Computed values

| crystal | symmetry | system | functional | remark | surface energy γ [J/m²] |
|---|---|---|---|---|---|
| Ca3Sc4O9(013) | Amm2, orthorhombic | - | DFT (r2SCAN) | - | 1.1 |
| LiSrLa3ZnSb2O12(1-12) | P1, triclinic | - | DFT (r2SCAN) | - | 1.1 |
| Sc3Ni7B2 | P63/mmc | (11-23) surface, no spin | DFT (r2SCAN) | - | 2.3 |
| MgNi2Ga | Fm-3m | (110) surface, no spin | DFT (r2SCAN) | - | 1.3 |
| V6MoS14(0001) | P63/m, hexagonal | - | r2SCAN+D4 | - | 0.2 |
| Tm3Pt2Ga9(123) | Immm, orthorhombic | - | DFT (r2SCAN) | - | 1.2 |
| K2PbSnBr2Cl4(110) | P1, triclinic | - | r2SCAN+rVV10 | - | 0.2 |
| SnTe2 | P-3m1 | (01-11) surface | DFT (r2SCAN) | - | 0.2 |
| W35C37(10-10) | P-6m2, hexagonal | - | DFT (r2SCAN) | - | 3.4 |
| Pb2BiTe4(10-17) | R-3m, rhombohedral | - | r2SCAN+rVV10 | - | 0.3 |
| K2Zr3Pd9P7(10-10) | P-6, hexagonal | - | r2SCAN+rVV10 | - | 1.1 |
| As4Se3S3(102) | Cm, monoclinic | - | r2SCAN+rVV10 | - | 0.2 |
| silver zinc tin sulfide(230) | Pc, monoclinic | - | r2SCAN+rVV10 | perhaps lowered by a distortion | 0.5 |
| Ba3AgCdS3F3(106) | P-4m2, tetragonal | - | DFT (r2SCAN) | may be polar | 0.5 |
| AgNiF6 | P-1 | (111) surface, another cut | r2SCAN+U+rVV10 | - | 1.2 |
| BeGaAlGeN4 | I-4 | (102) surface | DFT (r2SCAN) | - | 2.3 |
| LiScHf4Zr15O39(011) | P1, triclinic | - | DFT (r2SCAN) | may be polar | 1.3 |
| Sc2WAl3 | P4332 | (100) surface | DFT (r2SCAN) | - | 1.7 |
| Mg8Cd8Sn16P31N(01-1) | P1, triclinic | - | DFT (r2SCAN) | - | 0.8 |
| Ta7Nb12N20(10-10) | P63/mmc, hexagonal | - | DFT (r2SCAN) | - | 2.4 |
| AgHfTi2Se6(0001) | P-31m, trigonal | - | DFT (r2SCAN) | - | 0.3 |
| NiPtSn | P63/mmc | (0001) surface, no spin | DFT (r2SCAN) | - | 0.9 |
| BaCrO4 | I41/a | (112) surface, no spin | DFT (r2SCAN) | - | 0.4 |
| BiCu2AsS4(001) | Pmn21, orthorhombic | - | r2SCAN+D4 | - | 0.4 |
| SrNd2Co2ThO8(001) | P4/mmm, tetragonal | - | DFT (r2SCAN) | - | 1.1 |
| Na4Zn3S5 | Pnma | (011) surface | DFT (r2SCAN) | - | 0.5 |
| Zr35N36(10-10) | P-6m2, hexagonal | - | DFT (r2SCAN) | - | 1.9 |
| RbRhS2 | R-3m | (0001) surface | r2SCAN+rVV10 | - | 0.7 |
| MgZn2Be2Te5(102) | C2, monoclinic | - | DFT (r2SCAN) | - | 0.4 |
| Li7Ag5Sc4Sn4O20(13-1) | C2/m, monoclinic | - | r2SCAN+rVV10 | - | 1.3 |
| KLi2SbTe4(211) | I-42m, tetragonal | - | r2SCAN+rVV10 | perhaps lowered by a distortion | 0.3 |
| TaNb(311) | Cmmm, orthorhombic | - | DFT (r2SCAN) | - | 2.7 |